The (v_{P} + C_{P}) complex in InP (charge +1, spin 1/2, about Cs symmetry, nucleus: P with 4 In at 2.54 to 2.59 Å, 2.54 Å from the atom with the most spin, mean of 2 alike) was studied in HSE06 (remark: this charge is never the stable one; the isotropic part lacks core polarization), where its isotropic hfcc a(³¹P) equals 24.6 MHz and its axial hyperfine parameter b of phosphorus-31 (with A∥ = a + 2b) equals 8.52 MHz. An O atom (neighbours In at 2.11 Å (which has 5 O), In at 2.15 Å (5 O), In at 2.19 Å (6 O)) in amorphous In2O3 (no defects, quench #7, broadening = 1 eV, energy calibrated to expt. ZnO peak) was studied in r2SCAN with half a core hole (remark: such values missed their lab check; a learned potential made the glass), where its X-ray absorption onset E_onset at the O K edge (0.25 Mb criterion) equals 530.82 eV, its centre of gravity of the oxygen K-edge X-ray absorption spectrum over 528–548 eV equals 538.38 eV, its energy of the 1st of 3 peaks in the oxygen K-edge X-ray absorption spectrum equals 532.9 eV, its O K-edge absorption peak energy (2nd of 3 peaks) equals 537.1 eV and its position of the 3rd of 3 oxygen K-edge X-ray absorption peaks equals 540.1 eV. Within DLPNO-CCSD(T)/CBS//B3LYP-D4 plus ωB97M-V/SMD solvation, the Si–N bond-breaking reaction between OH⁻ and a cluster mimicking silicon nitride (SiF3-N(SiH3)2) under aqueous conditions (no additional explicit waters, 1 M etchant, associative pathway) (remark: this method missed its lab check; the change with temperature is unreliable; with so few waters the barrier may be far off; ωB97M-V's Si-N barriers are far below those from measured etch rates) is found to have a per-bond log10 TST rate (rate in s⁻¹) for 1 M etchant at T = 80 °C of -1.1. Within r2SCAN+rVV10, layered hexagonal (held flat) ZnO with Ca on 8.33% of the cation sites (clamped to the wurtzite phase's (0001) plane at 0% biaxial strain, one quasi-random Zn44Ca4O48 cell) (remark: the same calculation in HSE06 missed its lab check) is found to have a theoretical energy band gap (counting any defect levels) of 1.69 eV. Within r2SCAN on HSE06 geometries, the (Mg_{Zn} + Ag_{Zn}) complex in ZnO (charge +1, spin 1, about C1 symmetry, nucleus: Zn with 4 O at 1.95 to 2.01 Å, 3.41 Å from the atom with the most spin) is found to have a zinc-67 nuclear quadrupole coupling constant (NQCC) of 8.93 MHz and a Voronoi spin population of the atom of 0.009 electrons. Within r2SCAN+rVV10, a vacuum-separated Hf0.5Zr0.5O2 (100) slab containing 8 cation planes and constructed from the tetragonal structure (space group P42/nmc) (indexed with a = 3.6 Å, b = 3.6 Å, c = 5.2 Å, alternating Hf/Zr layers, coverage of 1 H2O per 37 Å² surface cell on each side) (remark: not checked against measurements; it may have no barrier to the lower form; only metastable) is found to have a surface stress along the 5.18 Å cell edge (tensile positive) of -1.46 N/m, a tension-positive surface stress at right angles to the cell's 5.18 Å side of 1.76 N/m and an unsigned shear surface stress along the cell's 5.18 Å side of 0.86 N/m. Ta on Zr's site next to Y on Zr's site in monoclinic ZrO2 (P21/c) (charge +1, spin 1/2, about C1 symmetry, nucleus: O with 3 Zr at 2.06 to 2.16 Å, 2.69 Å from the atom with the most spin) was studied in r2SCAN on HSE06 geometries (remark: in a test radical the isotropic part was over 25% off the all-electron value), where its ¹⁷O A_iso equals -5.52 MHz and its A_dip(¹⁷O) (A∥ = A_iso + 2A_dip) equals -7.53 MHz. Hf(CH3O)(MeCp)2(CH3) adsorbed on Hf/N-terminated HfN(100) was studied in rev-vdW-DF2, where its d_min(Hf–N), adsorbate Hf to surface N equals 2.25 angstrom, its shortest bond between an Hf atom of the adsorbate and an Hf atom of the surface equals 3.19 angstrom, its d_min(C–Hf), adsorbate C to surface Hf equals 2.38 angstrom, its d_min(H–Hf), adsorbate H to surface Hf equals 2.32 angstrom, its d_min(O–Hf), adsorbate O to surface Hf equals 2.14 angstrom and its d_max(Hf-C) within the adsorbate equals 2.79 angstrom. bulk BAs (F-43m) in which Be substitutes for 3.12% of the B (N_Be = 1.1×10²¹ cm⁻³) (periodic charge-neutral doping, pristine r2SCAN lattice constants, SOC not included) was studied in LAK on r2SCAN geometries (remark: not checked against measurements), where its depth of the Fermi level below the VBM equals 0.371 eV and its energy difference between the conduction band edge and the Fermi level (Ec − EF) equals 2.025 eV. Within PBE0-D4//rev-vdW-DF2, gaseous ZrC17H34O6 in the saturated vapor over solid Zr2(C8H13O3)2(OiPr)6 (C8H13O3 has SMILES CC([O-])=CC(=O)OC(C)(C)C) (molecular crystal, space group P-1, 2 formula units per primitive cell) (remark: the same calculation in rev-vdW-DF2 missed its lab check on differences between like compounds; melting and decomposition are ignored; this method overstates metal-organics' vapor pressures, on average over tenfold; a very soft mode may overstate the entropy and pressure) is found to have a mol. frac. at temp. where VP is 1 Torr of 0.51. The etch step (*Ge)3Ge• + BCl3(g) → (*Ge)3GeCl + BCl2(g) (the dangling bond taking Cl from BCl3) on Ge(111), with one H on each top Ge atom (1.25 nm² cell) was studied in RPBE//r2SCAN+rVV10 (remark: r2SCAN+rVV10 missed its lab check on barriers; a lower path may exist; a state is metallic, and so sensitive to the k-mesh; no saddle was found; semilocal DFT tends to lower or remove radicals' barriers), where its E_act (adsorbed reactants → TS) equals 1.29 eV and its overall energy barrier (largest increase from any state to a subsequent one, including desorption) equals 1.52 eV. the gas-phase protolysis Cu(acac)2 + (CH3)2NNH2 → Cu(CH3N(CH3)NH)(acac) + Hacac (Hacac: acetylacetone (enol), acac: acetylacetonate) was studied in PW6B95-D3(BJ)//ωB97X-D3(BJ) (remark: the same calculation in ωB97M-V missed its lab check on activation energies; the saddle lies below the separated products), where its activation enthalpy at 298 K relative to the separated reactants on the doublet surface equals 44.4 kJ mol⁻¹. An ordered monolayer of the thiol C6H6S (R-SH → RS* + ½ H2, R = phenyl) on Ir(111) (clean surface) (Γ = 5.24 molecules nm⁻², 2/cell) was studied in optB88-vdW on rev-vdW-DF2 geometries (remark: this kind of calculation missed its lab check; such changes were mostly too negative; noisy by about 0.05 eV), where its work function change upon coating equals -2.58 eV. Within rev-vdW-DF2, the band of the bend of OH bonded to Si (mixed with the antisymmetric Si-O stretch of OH bonded to Si; the 3rd highest in wavenumber of 3 such; one mode per cell) at the reacting site after the step (O)2Hf(NEtMe)2* + H2O → (O)2Hf(NEtMe)(OH)* + HNEtMe (earlier: Hf(NEtMe)4 binds at O-H and loses NEtMe as HNEtMe, then the grafted group loses NEtMe as HNEtMe to another O-H) on a-SiO2 (4.1 OH/nm²) (1.5 nm² surface cell) (remark: such values missed their lab check in r2SCAN+rVV10; one small patch, and a learned potential made the glass; the product may have lower forms) is found to have an ω_harm of 831 cm-1. An O atom (bonded to 3 In and 1 Ga at 1.85 to 2.28 Å) in a-In-Ga-O (cation ratio In:Ga = 2:1) (sample 6, generated by quenching, no defect introduced) was studied in r2SCAN with semicore states (remark: such values missed their lab check; a learned potential made the glass), where its C_Q (e²qQ/h) of ¹⁷O equals -3.16 MHz. The recoil ejection of Cl from the surface of initially bare GaAs(110), then modified (added Cl: 1.5 per nm²) (kick along the outward normal to the Cl atom, which has 1 Cl-Ga bond to the surface and is outermost, 1.35 nm² cell at 0 K, one trajectory after a recoil of 4.538 eV) was studied in r2SCAN molecular dynamics, where its normal kinetic energy of the Cl atom at 10.45 fs equals 3.90 eV, its normal kinetic energy of the Cl atom at 22.91 fs equals 2.84 eV, its normal kinetic energy of the Cl atom at 37.57 fs equals 1.96 eV, its normal kinetic energy of the Cl atom at 55.09 fs equals 1.30 eV, its normal kinetic energy of the Cl atom at 72.19 fs equals 0.98 eV and its normal kinetic energy of the Cl atom at 99.52 fs equals 0.71 eV. a bilayer of BiTeI (I-Bi-Te from the bottom) on BiTeI (Te-Bi-I from the bottom) in AbC AcB stacking (stacking order: bottom → top, anions: uppercase) was studied in optB86b-vdW (remark: not checked against measurements), where its theoretical energy band gap equals 1.44 eV. Within ωB97M-V/SMD//B3LYP-D4, the aqueous cleavage of the Si-N bond of Si(NH2)(OH)2-N(SiH3)2 (a cluster model of silicon nitride) by HO2⁻ (keeping its O-O bond) (3 further explicit waters, etchant at 1 mol/L, associative path) (remark: this method missed its lab check; the change with temperature is unreliable; ωB97M-V's Si-N barriers are far below those from measured etch rates) is found to have a Gibbs energy of activation at 80 °C taken as the largest increase from the reactants or any preceding minimum of 55.2 kJ mol⁻¹ and a per-bond log10 TST rate (rate in s⁻¹) for 1 M etchant at T = 80 °C of 4.7. Within rev-vdW-DF2, Al(C2H5)2Cl* on Al/Co-terminated CoAl(110) (remark: this method missed its lab check on binding energies) is found to have an adsorption free energy in the harmonic approximation at 300 °C and 10 Pa of -0.16 eV and an adsorption free energy in the harmonic approximation at 400 °C and 10 Pa of 0.12 eV. Within BEEF-vdW on rev-vdW-DF2 geometries, an ordered monolayer of the phosphonic acid C11H25O4P (R-PO(OH)2 → RPO3H* + ½ H2, R = 11-hydroxyundecyl) on Au(111) (clean surface) (remark: not checked against measurements; without the herringbone reconstruction; a small difference, which magnifies errors) is found to have a differential reaction energy per molecule from 3.43 to 3.92 molecules/nm² (negative = favorable) of -0.3 eV and a differential reaction energy per molecule from 3.92 to 4.58 molecules/nm² (negative = favorable) of -0.8 eV. an O vacancy near the interface of HfO2 on GaN(0001) (1.5 Å into the amorphous HfO2 from interface 2, the N face, (000-1), of GaN against HfO2, at a site bonded to 3 Hf, Fermi level at the VBM of GaN, against O2 molecules) was studied in r2SCAN (remark: one site in one model; not checked against measurements), where its formation energy of the defect with charge q = +1 equals 4.48 eV, its formation energy of the defect with charge q = -1 equals 9.40 eV and its formation energy of the defect with charge q = -2 equals 12.68 eV. The (Li_{i} + C_{O}) complex in beta-Ga2O3 (No. 12) (charge 0, spin 1/2, on the O site with 4 Ga at a mean 2.01 Å, about C1 symmetry, nucleus: Ga with 3 O at 1.82 to 1.94 Å, 1 C at 1.92 Å and 1 Li at 2.33 Å, 1.92 Å from the atom with the most spin) was studied in r2SCAN on HSE06 geometries (remark: this charge is never the stable one), where its Voronoi spin population of the atom equals 0.004 electrons. the gas-phase dissociative ionization e⁻ + PdMe2(PMe3) → PdMe(PMe3) + CH3⁺ + 2 e⁻ was studied in r2SCAN-D4//ωB97X-D3(BJ) (remark: not checked against measurements), where its 0 K thermochemical limit for the reaction equals 12.13 eV. An O atom (bonded to 4 Zn at 1.94 to 2.01 Å) in a-In-Zn-O (cation ratio In:Zn = 1:2) (sample 5, generated by quenching, no defect introduced) was studied in LAK on r2SCAN geometries (remark: such values missed their lab check; a learned potential made the glass), where its C_Q (e²qQ/h) of ¹⁷O equals 1.94 MHz. Within LAK on r2SCAN geometries, a Ga atom (bonded to 4 O; to 5 O without the defect; 2.08 Å from the defect) at an O vacancy (charge +2; the missing O was bonded to 2 Ga and 1 Zn; nearest metals Ga at 2.0 Å, Ga at 2.1 Å, Zn at 2.5 Å, Ga at 3.6 Å and Zn at 3.7 Å) in a-Ga-Zn-O (cation ratio Ga:Zn = 5:1) (remark: such values missed their lab check; a learned potential made the glass; the sign means little, as η is near 1) is found to have a C_Q (e²qQ/h) of ⁷¹Ga of -14.3 MHz. Within HSE06 on r2SCAN geometries, an O atom (bonded to 3 In and 1 Ga; to 4 In without the defect; 3.54 Å from the defect) at interstitial H (charge -1; as a hydroxyl; nearest metals Ga at 2.4 Å, Ga at 2.6 Å, Ga at 2.6 Å, In at 2.7 Å and In at 3.4 Å) in a-In-Ga-O (cation ratio In:Ga = 1:1) (remark: such values missed their lab check; a learned potential made the glass; metals trap two of the electrons, and in HSE06 such forms are almost never as stable as charge +1) is found to have a C_Q (e²qQ/h) of ¹⁷O of 3.34 MHz. interstitial H near the interface of SiO2 on relaxed Si0.25Ge0.75(001) (8.6 Å from interface 1 on the Si0.25Ge0.75 side, q = +1: bonded to 1 Ge and 1 Si, q = -1: bonded to 1 Si) was studied in TASK (remark: one site in one model; the same calculation in HSE06 missed its lab check), where its trap energy ET − EV for the +1/-1 transition, with respect to the Si0.25Ge0.75 valence band equals 0.24 eV. A Cl atom (in Cl4Ta; bonded to Ta) of the adsorbed product of the step TaCl5 → TaCl4* + Cl* on bare Rh(111) (coverage 1.01 per nm²) was studied in r2SCAN on r2SCAN+rVV10 geometries (remark: the product may have lower forms), where its ground-state partial charge on Cl from Bader analysis equals -0.55 e, its Q_Bader of Cl (final state, incl. core-hole charge) equals 0.04 e and its Bader electron gain ΔN of the adsorbate in response to core ionization (overestimates the transferred charge) equals 0.76. Within PBE0-D3(BJ)/SMD//B3LYP-D4 with no outer waters, the electrode reaction [VOF5]²⁻ + H⁺ + e⁻ = [VF5(OH)]²⁻ (aq) (remark: the same calculation in ωB97M-V/SMD missed its lab check; the method's mean absolute error on like measurements is 0.38 V) is found to have a standard-state reduction potential referenced to SHE of 0.96 V. Within PW6B95-D3(BJ)//ωB97X-D3(BJ), the precursor complex for the gas-phase NbCl5 + SiHCl → Nb(SiHCl2)Cl4 insertion (singlet spin state) (remark: not checked against measurements) is found to have an enthalpy relative to the separated reactants at 298 K of -112.1 kJ mol⁻¹. adsorbed Co(CO)3(NO) on CoSi(100) (mixed Co/Si termination, Cl precoverage 6.8 nm⁻²) (supercell area of 1.17 nm²) was studied in RPBE//rev-vdW-DF2 (remark: a rough estimate, and no saddle; the path's top lies elsewhere), where its energy barrier for the molecule to penetrate the adlayer, relative to the gas phase equals 2.61 eV. dicobalt hexacarbonyl tert-butylacetylene (CCTBA) on bare titanium (0001) (0.84 intact molecules per nm²) was studied in vdW-DF2 (remark: the same calculation in r2SCAN+rVV10 missed its lab check; partly dissociated, with a bond stretched by over 18%; at best metastable, as a reacted form is lower in r2SCAN+rVV10), where its adsorption energy, defined as E(adsorbate/surface) − E(surface) − E(free adsorbate) equals -10.31 eV.